Calculated properties

Task: estimate the r2SCAN result for the (110) tetragonal ZnSnBi₂ surface in #122 (remark: on (110), C next to Zn, H to Bi and Zn).
Answer: ΔE‡_diss from CH₄(g) (r²SCAN) 2.098 eV, r2SCAN E_act for CH₄_ads dissociation 2.17 eV, CH₄ dissociation TS energy (r2SCAN) 2.10 eV and adsorption energy ΔE_ads of CH₄ dissociated into neighboring fragments, calculated with r2SCAN 1.36 eV

Q: What does r2SCAN give for the (0001) surface of LaY in R3m (remark: on the second side of (0001), next to La)?
A: The ΔE‡_diss from CH₄(g) (r²SCAN) is 0.815 eV, the adsorption energy ΔE_ads of CH₄ dissociated into neighboring fragments, calculated with r2SCAN is -0.81 eV and the CH₄ dissociation TS energy (r2SCAN) is 0.81 eV.

Q: What does r2SCAN give for the (102) tetragonal Cu₂InGaS₄ surface in #121 (remark: on (102), C next to Ga, H to S)?
A: The ΔE‡_diss from CH₄(g) (r²SCAN) is 1.464 eV, the r2SCAN E_act for CH₄_ads dissociation is 1.60 eV, the CH₄ dissociation TS energy (r2SCAN) is 1.46 eV and the adsorption energy ΔE_ads of CH₄ dissociated into neighboring fragments, calculated with r2SCAN is 0.18 eV.

Task: estimate the r2SCAN result for the (10-12) trigonal Ba₈Nb₇O₂₄ surface in #164 (remark: on (10−12), C next to Nb, H to Ba and Nb).
Answer: ΔE‡_diss from CH₄(g) (r²SCAN) 0.274 eV, r2SCAN E_act for CH₄_ads dissociation 0.40 eV, CH₄ dissociation TS energy (r2SCAN) 0.27 eV and adsorption energy ΔE_ads of CH₄ dissociated into neighboring fragments, calculated with r2SCAN -0.09 eV

Q: What does r2SCAN give for the (001) C54 TiSi₂ surface (remark: on (001), next to Ti)?
A: The ΔE‡_diss from CH₄(g) (r²SCAN) is 0.773 eV, the r2SCAN E_act for CH₄_ads dissociation is 0.99 eV and the CH₄ dissociation TS energy (r2SCAN) is 0.77 eV.